diamond cubic Si, (Ge_Si + Cᵢ) complex, charge -1, spin 1/2, about Cs symmetry, nucleus: Si with 4 Si at 2.37 to 2.44 Å, 3.37 Å from the atom with the most spin
functional: r2SCAN on HSE06 geometries
remark: the isotropic part lacks core polarization
isotropic ²⁹Si hyperfine parameter A_iso: -56.5 MHz
²⁹Si dipolar hyperfine coupling T (A∥ = a_iso + 2T): 2.73 MHz

reaction cyclo[C(C(C)(CH2))CCC(CH2)CHCH]* → cyclo[C(CH2)CCCCHCH]* + CH2CC* on Ru(10-15)
functional: RPBE//rev-vdW-DF2
remark: not checked against measurements
reaction energy E_rxn, non-interacting separate adsorbates: 0.29 eV

the Al adatom on Al/Ni-terminated CsCl-type NiAl(211), ideal cut
functional: RPBE
remark: not checked against measurements
300 °C effective formation energy referred to the bulk crystal at stoichiometry: 0.34 eV

the gas-phase dissociative electron attachment e⁻ + Se2 → Se⁻ + Se, parent molecule: diselenium
functional: ωB97M-V//ωB97X-D3(BJ)
remark: not checked against measurements
reaction threshold energy from thermochemistry at 0 K: 1.16 eV

Te(tBu)2 adsorbed on hydroxylated α-Al2O3(0001), with 15.3 bridging OH per nm², adsorbed as the whole molecule, 0.73 per square nanometre
functional: ωB97M-V//r2SCAN+rVV10
remark: not checked against measurements
E_ads (negative for stable adsorption): -0.88 eV

H₂O₂ + Ge(GeH₃)₃(SiH₂OH) reaction yielding H₂O + Ge(GeH₃)₃(OSiH₂OH) in water, 1 M undissociated species in pure water, implicit solvent only
functional: LC-ωPBE-D3(BJ)/SMD//B3LYP-D4
remark: checked against only a few measurements
change in Gibbs energy on reaction at 25 °C: -431.6 kJ mol⁻¹

(CH₃)₃CNH₂(ads) → CH₃C(CH₂)(CH₃)NH₂(ads) + H(ads) on Rh(111) at a NH precoverage of 7.9 nm⁻², periodic surface cell of 1.01 square nanometres
functional: RPBE//rev-vdW-DF2
remark: the layer rearranges into a higher form than its reference, and a lower one may exist; the reactant is unbound in this method, so this means little
barrier height from the adsorbed reactant to the transition state: 2.91 eV

wurtzite GaN alloyed with Gd at 8.33% of the cation sites, (0001) layer biaxially strained by -1%, one Ga₄₄Gd₄N₄₈ quasirandom cell, no configurational averaging
functional: PBEsol
remark: not checked against measurements
ε⊥(0) relative to c at fixed strain: 10.54
c-axis static dielectric constant, strain-clamped: 12.05

amorphous indium-gallium oxide (1:5 In:Ga), O atom (bonded to 4 Ga; 3.05 Å from the defect) at an O vacancy holding two H (charge +2; as one H on metal and a hydroxyl; the missing O was bonded to 3 Ga; nearest metals Ga at 2.0 Å, Ga at 2.2 Å, Ga at 2.6 Å, Ga at 3.2 Å and Ga at 3.4 Å)
functional: r²SCAN
remark: such values missed their lab check; a learned potential made the glass
¹⁷O NMR quadrupolar coupling parameter C_Q: -1.87 MHz
EFG asymmetry parameter η: 0.45

SiCl₃CH₂CHCH₂* on Co/Si-terminated CoSi(100)
functional: detailed balance with unit sticking on r2SCAN+rVV10//rev-vdW-DF2
remark: the same calculation in rev-vdW-DF2 missed its lab check on binding energies; an adsorbed state has a lower form, perhaps behind a barrier; the slab's lower magnetic state isn't used
log₁₀ of the desorption rate coefficient in s⁻¹ at 200 °C: 0.2
log₁₀ of the desorption rate coefficient in s⁻¹ at 300 °C: 3.4
log₁₀ of the desorption rate coefficient in s⁻¹ at 400 °C: 5.7

amorphous HfO₂ with 6.7×10¹⁴ OH/cm², inhibitor layer of diethyl disulfide (bound by Et2S2 → Et2S2*), 1.19 nm² periodic slab model
functional: rev-vdW-DF2//r2SCAN+rVV10
remark: r2SCAN+rVV10 missed its lab check on layers' densities and losses; one more molecule would fit; one patch of a glass that a learned potential made; this layer may not form
saturated surface coverage, with filling stopped when sites run out or the energy gain per further molecule is more than 0.5 eV below that of the first: 0.8 molecules per nm²

NO-covered Mo(110), periodic surface cell of 1.12 square nanometres
functional: optB88-vdW//rev-vdW-DF2
mean energy of adsorption per adsorbed species at 14.3 nm⁻² (more negative = stronger binding, zero = unbound): -2.60 eV
mean energy of adsorption per adsorbed species at 17.8 nm⁻² (more negative = stronger binding, zero = unbound): -2.08 eV

amorphous SiO2 with 4.1 OH per nm², carrying the product of O-H* + RuCp2 → O-Ru(C5H5)* + CpH, reaction Ru(C5H5)* + H2 → RuH* + CpH, 1.45 nm² periodic slab model
functional: ωB97M-V//r2SCAN+rVV10
remark: not checked against measurements; a lower path may exist; a structure isn't fully relaxed; one patch of a glass that a learned potential made; the precursor's own reaction is doubtful; the slab has a lower form
activation barrier relative to the adsorbed state: 1.52 eV
TS energy relative to separated reactants: 1.13 eV

low-density amorphous InGaZnO₄ (5.24 g/cm³), Zn atom (bonded to 4 O; 2.83 Å from the defect) at interstitial H (charge -1; as H on metal; nearest metals In at 1.8 Å, In at 1.9 Å, Zn at 2.8 Å, Zn at 3.0 Å and Zn at 3.3 Å)
functional: LAK on r2SCAN geometries
remark: such values missed their lab check; a learned potential made the glass; usually not the lowest form at this charge; includes a lasting rearrangement of the glass; the sign means little, as η is near 1
⁶⁷Zn quadrupolar coupling constant C_Q: -22.7 MHz

CH₃CHCHC(CH₃)O adsorbate on the aluminum-terminated (001) face of θ-CuAl₂
functional: rev-vdW-DF2
shortest C–Al bond length between adsorbate and surface: 2.04 Å
shortest O–Al bond length between adsorbate and surface: 1.83 Å
longest C-C bond length in the adsorbate: 1.54 Å
C–O bond distance in the adsorbate: 1.30 Å

vacancy on an N site in a TiN(001)/a-SiO₂/TiN(001) stack enriched by 1.7 O atoms per square nanometre, 6-fold Ti-coordinated site in the electrode, 4.2 Å from interface 1, 8.6×10¹³ cm⁻²
functional: r²SCAN
remark: one site in one model; not checked against measurements
formation energy with EF at the electrode Fermi level, relative to N₂ molecules: 3.16 eV

Cu in Fm-3m, He migration by the interstitial mechanism, at the highest saddle for diffusion in three dimensions, He next to 3 Cu
functional: r²SCAN
closest He-Cu contact: 1.80 Å
He offset from the nearest ideal Cu position: 1.47 Å
He hop length: 1.55 Å

the gas-phase reaction PtCl2(cod) → PtCl2 + cod, cod: 1,5-cyclooctadiene
functional: r2SCAN-D4//PBE0-D3(BJ)
remark: not checked against measurements; spin-orbit coupling is treated only roughly
bond dissociation enthalpy (BDE) at 298 K: 308.6 kJ mol⁻¹

bare Ir(111), surface Ir atom (bonded to 9 Ir, and to Cl of the adsorbate; level with the adsorbate-free surface's top heavy atom; one of 3 alike) beside reacted HCl (split into Cl (on Ir) and H (on Ir)), coverage 0.98 per nm²
functional: r2SCAN on r2SCAN+rVV10 geometries
remark: other products may be lower
Bader effective charge of iridium in the ground state: 0.04 e
QTAIM charge of Ir in the presence of the core hole, including the hole's charge: -0.11 e

wurtzite Al₀.₆₇Sc₀.₃₃N with Mg on 2.08% of the cation sites and O on 2.08% of the anion sites, fully relaxed Al₃₁Sc₁₆MgN₄₇O supercell, one special quasi-random structure
functional: r2SCAN+rVV10
mean Z*⊥(N), perpendicular to c: -2.75 e
mean Z*zz of N (z ∥ c): -2.92 e
mean Z*⊥(O), perpendicular to c: -2.28 e
mean Z*zz of O (z ∥ c): -2.48 e

a 4-atom Rh cluster on bare α-MoO3(010), lowest form found, unreacted with the surface
functional: PBEsol
remark: the same calculation in r2SCAN+rVV10 missed its lab check; an atom lies within the surface
average adatom–adatom binding energy per atom of the cluster, isolated-adatom reference (positive = attractive): 0.52 eV
excess energy per atom relative to the bulk metal: 1.92 eV
average binding energy per atom of the supported cluster, free-atom reference (positive = bound): 4.75 eV
binding energy relative to separate adsorbed clusters of 2 and 2 atoms (positive if bound): 0.78 eV

Al(N(CH3)2)2Cp adsorbed on Al-terminated RuAl(100)
functional: rev-vdW-DF2
remark: this method missed its lab check
formation energy E_f with respect to Al(N(CH₃)₂)2Cp(g): -3.16 eV
ΔE_form (ref. Al(s), CH₄(g), NH₃(g), H₂(g)): 6.07 eV

gas-phase abstraction Co(tmeda)Cl2 + CH3 → Co(CH3N(CH3)CH2CHN(CH3)CH3)Cl2 + CH4, tmeda: tetramethylethylenediamine
functional: transition-state theory with Eckart tunneling on ωB97M-V//ωB97X-D3(BJ)
remark: not checked against measurements; spin-contaminated
log10 of the per-collision reaction probability at 100 °C in the high-pressure limit: -9.2
log10 of the per-collision reaction probability at 200 °C in the high-pressure limit: -8.4
log10 of the per-collision reaction probability at 300 °C in the high-pressure limit: -7.7
log10 of the per-collision reaction probability at 400 °C in the high-pressure limit: -7.2

beryllium–phosphorus neutral-atom pair in isolation, lowest electronic state found, head-on collision, vs. center-of-mass energy
functional: scalar-relativistic PBE0
remark: not checked against measurements
distance of closest approach r0 at E = 1000 eV: 0.2496 Å
distance of closest approach r0 at E = 3000 eV: 0.1324 Å